Simulation summary

At the PBEsol level, one Cu adatom at the triangular-microfaceted B step of the Os(0001) surface (remark: the same calculation in r2SCAN+rVV10 missed its lab check on metal adatoms) shows an adsorption energy of the adatom attached to the step from the lower terrace, free-atom reference (negative = bound) of -4.268 eV. According to PBEsol on HSE06 geometries, the La_Hf–Zr_Hf pair in m-HfO2 (charge 0, spin 1/2, about C1 symmetry, nucleus: Hf with 7 O at 2.03 to 2.22 Å, 3.12 Å from the atom with the most spin) (remark: the isotropic part lacks core polarization) has an isotropic hyperfine coupling constant of ¹⁷⁷Hf of -6.73 MHz and an axial part (A∥ − A_iso)/2 of the ¹⁷⁷Hf hyperfine tensor of -0.24 MHz. At the r²SCAN+rVV10 level, the etch step (*Si)(*SiH)SiBr2 + Br2(g) → (*Si)SiBr3 + *SiHBr (Br2 breaking the Si-Si chain bond; once the site has reacted with 1 HBr) on Si(110) with a single hydrogen atom chemisorbed on each first-layer silicon atom (in-plane cell area of 1.25 nm²) (remark: its k-points omit Γ, so the gap may be too wide) shows a vacuum-referenced highest occupied eigenvalue of the slab prior to the step of -5.57 eV and a slab conduction band minimum (CBM) including surface states, relative to vacuum, before reaction of -3.58 eV. At the r²SCAN-D4/SMD//B3LYP-D4 with 12 explicit outer waters level, the ionization equilibrium [Pb(C2H4NO2)(H2O)3]⁺ ⇌ H⁺ + [Pb(C2H4NO2)(OH)(H2O)] + H2O in aqueous media (ligand, in any protonation state: glycinate) (remark: the same calculation in ωB97M-V/SMD missed its lab check; the method's mean absolute error on like measurements is 2.6 log units) shows a −log₁₀ Ka (T = 25 °C) of 3.0. According to rev-vdW-DF2, the saddle point for F migration into the Mo(111) surface (1.9 F/nm², most stable subsurface site at depth ≤ 2.15 Å ↔ most stable site at depth 2.15–4.3 Å) has a Δr_max (host atoms) of 0.48 angstrom and an energy cost of distorting the host lattice of 2.30 eV. At the r2SCAN level, the Cu_Ga–N_As pair in GaAs (charge -2, atom: Cu with 1 N at 2.10 Å and 3 As at 2.46 to 2.47 Å, part of the defect) shows a Cu Bader charge q (ground state) of 0.35 e. At the HISS level, (V_O + Cl) near the interface of amorphous SiO2 with overlying orthorhombic HfO2(100) (0.3 Å deep in the o-phase HfO2, relative to interface 1) (remark: one site in one model; a metastable level in HSE06; the passivant doesn't stay bonded at the defect; includes a wider rearrangement of the stack; its depth differs with its charge; the same calculation in HSE06 missed its lab check) shows a (+3/+2) charge transition level above the VBM of orthorhombic HfO2 of 3.01 eV. At the r2SCAN level, Re on Mo's site next to interstitial H in 2H-MoS2 (P63/mmc) (2H polytype, at the measured lattice, charge 0, Cs symmetry, local vibrational mode: the 2nd highest of 3, a bend or wag of H across its bond to S) shows a fractional contribution of the defect's hydrogen atom to the kinetic energy of the mode of 0.98 and a tilt of the defect H atom's oscillation direction away from the c-axis of 35 deg. According to DD-r²SCAN, the C_O–H_i pair in ordered Hf0.5Zr0.5O2 (Pc) (O position, neighbour shell 2 Hf + 2 Zr averaging 2.19 Å, spin moment 1 μB at q = -2, 0 μB at q = -3, metastable at q = -2) (remark: one charge is never the lowest (negative U); the host also self-traps holes; such values missed their lab check) has a classical (Franck-Condon) emission energy for radiative hole capture at charge -3 of 2.42 eV and a vertical absorption energy for exciting a valence band electron to the defect at charge -2 of 4.41 eV. According to a mean-field microkinetic model on rev-vdW-DF2 (worse than guessing on published processes), thermal ALD of NiAl on Al-terminated NiAl(100) from Ni(tmeda)Cl2, then Al(C2H5)3 (doses: 10 Pa for 2 s then 100 Pa for 10 s, with 5 s purges, tmeda: tetramethylethylenediamine) (remark: this model missed its lab check; growth from the precursor alone may be false; the precursor already loosens a ligand as it lands; the model has no sink for the precursor's carbon, so any that stays limits growth; unlimited, CVD-like growth from an endless supply of gas, off the film's composition, with solid C favoured; the amount may depend on the film's assumed reach; the co-reactant alone keeps depositing its own metal) has a net areal density of Al atoms added per cycle at 300 °C of 6100 atoms/nm², a net areal density of Ni atoms added per cycle at 300 °C of 33 atoms/nm², a net areal density of Al atoms added per cycle at 400 °C of 19000 atoms/nm² and a net areal density of Ni atoms added per cycle at 400 °C of 33 atoms/nm². According to r2SCAN, an In atom (with a share of the trapped electrons; neighbours O at 2.05, 2.19 and 2.34 Å; nearest metal In at 2.97 Å; 2.4 Å from the defect) at interstitial H (charge -1; as a hydroxyl; nearest metals Zn at 2.2 Å, In at 2.4 Å, In at 2.5 Å, In at 2.7 Å and In at 3.1 Å) in amorphous In-Zn oxide (In:Zn = 5:1) (remark: a learned potential made the glass; the structure isn't a minimum in HSE06; it may ionize in a larger cell; metals trap two of the electrons, and in HSE06 such forms are almost never as stable as charge +1; includes a lasting rearrangement of the glass) has a defect-induced increase in the s-electron population of the atom's sphere of 0.22. At the transition-state theory on r²SCAN+rVV10 level, the etch step (*Ge)3GeF + H2O(g) → (*Ge)2GeF(OH) + *GeH (H2O breaking the Ge-Ge back bond) on Ge(111), with one F on each top Ge atom (1.25 nm² cell) (remark: this method missed its lab check on barriers) shows a log10 of the reaction rate per free site (s⁻¹) from the gas at 1 Torr and 25 °C of -18.2, a log10 of the reaction rate per free site (s⁻¹) from the gas at 1 Torr and 250 °C of -9.5, a log10 of the reaction rate per free site (s⁻¹) from the gas at 1 Torr and 600 °C of -4.8, a log10 of the rate coefficient in s⁻¹ for crossing the activation barrier from the adsorbed state, 25 °C of -16.6, a log10 of the rate coefficient in s⁻¹ for crossing the activation barrier from the adsorbed state, 250 °C of -4.4 and a log10 of the rate coefficient in s⁻¹ for crossing the activation barrier from the adsorbed state, 600 °C of 2.2. According to rev-vdW-DF2, the saddle point for F migration into the Ir(111) surface (1.7 F/nm², most stable surface site ↔ most stable subsurface site at 2.15–4.3 Å depth) (remark: the saddle leads to a state with a displaced host atom) has a F z-coordinate relative to the top atoms of the clean slab (positive towards vacuum) of 0.13 angstrom, a closest fluorine–iridium contact distance of 2.09 angstrom and a net Bader charge of F of -0.64 e. According to RPBE//rev-vdW-DF2, an adlayer of CH2CHCHCH2 on Rh(100) (1.16 nm² cell) (remark: at best metastable in rev-vdW-DF2; a forced packing, past saturation) has an average adsorption energy per adsorbate at a coverage of 4.3 nm⁻² (negative if bound) of 0.09 eV. According to DD-r²SCAN, the N_O–H_i pair in alpha-quartz SiO2 (total spin moment of 1 μB in the -1 charge state and 0 μB in the -2 charge state, with a metastable structure in the -2 charge state) (remark: one charge is never the lowest (negative U); the pair isn't bound at some charges; such values missed their lab check) has a lattice relaxation energy in charge state -1, starting from the relaxed structure of charge state -2 of 2.57 eV. At the LAK on r²SCAN geometries level, heavily doped BP (F-43m) with 1.56% substitution of P by O ([O] = 6.7×10²⁰ cm⁻³) (periodic impurity array (q = 0), undoped r2SCAN latt. params., site sym. 3m, w/o SOC) (remark: not checked against measurements) shows a valence-band shift ΔEv relative to the undoped crystal, aligned at the host cores of -0.052 eV, a retained spectral weight at the valence band maximum (VBM) of 91 %, a VBM weight on O of 1.0 %, a minority-minus-majority spin splitting of the valence band maximum (VBM) of 0.024 eV, a shift of the conduction band minimum on doping, referenced to the host atomic cores of -0.028 eV and a remaining spectral weight at the bottom of the conduction band of 57 %. At the HSE06 level, interstitial H in amorphous Ga-Zn oxide (Ga:Zn = 1:5) (remark: a learned potential made the glass; the activation energy is too high, to judge by measurements) shows a σ(Em) for long-range migration from the deepest site, over samples, q = +1 of 0.24 eV. At the binary-encounter-Bethe (BEB) theory on G0W0 levels//ωB97X-D3(BJ) level, gaseous MgH(OEt) (name: ethoxohydridomagnesium) (remark: not checked against measurements) shows an electron-impact ionization rate constant (Maxwellian EEDF, Te = 2 eV) of 3.5e-16 m³/s, an electron-impact ionization rate constant (Maxwellian EEDF, Te = 3 eV) of 2.8e-15 m³/s, an electron-impact ionization rate constant (Maxwellian EEDF, Te = 5 eV) of 1.7e-14 m³/s and an electron-impact ionization rate constant (Maxwellian EEDF, Te = 10 eV) of 8.5e-14 m³/s. According to HSE06 ΔSCF on r²SCAN+rVV10 geometries, a surface Ti atom (bonded to 4 O, and to O of the adsorbate; 1.5 Å below the adsorbate-free surface's top heavy atom) beside reacted acetone (turned into C3H7O2 (with OH from the slab, on Ti)) on hydroxylated anatase TiO2(001) at a terminal OH coverage of 4.7 nm⁻² (surface coverage 0.78 nm⁻²) (remark: the real surface's full reconstruction is left out; other products may be lower; less sure for a transition metal in a compound) has a Ti 2p3/2 relative binding energy (substrate line set to zero) of -0.47 eV. According to r2SCAN, an O vacancy near the interface of SiO2 on GaN(1-100) (0.7 Å into the amorphous SiO2 from interface 1, total charge +2, reaction: H in the O vacancy + H on a nearby anion → the vacancy + H2) (remark: one path at one site in one model; the H2 is bound to the site; not checked against measurements) has a barrier for the forward reaction of 0.47 eV, a back-reaction barrier, Eb,rev of 0.69 eV and a reaction energy of -0.22 eV. According to r2SCAN, V_Si near the SiO2/Si(001) interface, model 3 (depth 3.4 Å in Si (interface 1), site coordinated by 4 Si) (remark: one site in one model; a nearby site is lower; a lower state of another sort isn't counted; includes a wider rearrangement of the stack; the same calculation in HSE06 missed its lab check) has an effective correlation energy U_eff at charge state 0 of 1.17 eV and an effective correlation energy U_eff at charge state -1 of 0.43 eV. At the LAK on r²SCAN geometries level, an O atom (bonded to 1 In, 1 Ga and 2 Zn at 1.85 to 2.14 Å) in amorphous phase of In-Ga-Zn-O with 5:1:6 cation stoichiometry (defect-free quenched configuration #7) (remark: such values missed their lab check; a learned potential made the glass; the sign means little, as η is near 1) shows a ¹⁷O NMR quadrupolar coupling parameter C_Q of -1.60 MHz. At the transition-state theory on RPBE with r²SCAN+rVV10's prefactor level, a single W atom adsorbed at an A-type, square-microfaceted step of Cu(111) (remark: the same calculation in r2SCAN+rVV10 missed its lab check on barriers; the adatom is metastable, as it's lower once it enters or rearranges the surface; the prefactor is assumed, and may be tenfold off; only a scale, as the barrier is under 3 kT) shows an interlayer mass-transport rate per path, exchange mechanism, downward, at 25 °C of 3.6e+11 s⁻¹, an interlayer mass-transport rate per path, exchange mechanism, downward, at 100 °C of 4.6e+11 s⁻¹, an interlayer mass-transport rate per path, exchange mechanism, downward, at 250 °C of 6e+11 s⁻¹ and an interlayer mass-transport rate per path, exchange mechanism, downward, at 400 °C of 6.9e+11 s⁻¹. At the HSE06 level, the Zr_Al–Zr_Al pair in α-Al2O3 (R-3c) (lowest-energy configuration for each charge state) (remark: the supercell may bias an open shell's anisotropy; not checked against measurements) shows a minimum principal component of the elastic dipole tensor, charge state -1, Fermi level at the valence band maximum (positive for expansion) of 31.3 eV, a second-largest principal value of the elastic dipole tensor Pij at q = -1 with the Fermi level at the valence band edge (positive sign for expansion) of 42.5 eV and a largest principal elastic dipole component, q = -1, Fermi level referenced to and set at the VBM (positive sign for lattice dilation) of 53.6 eV.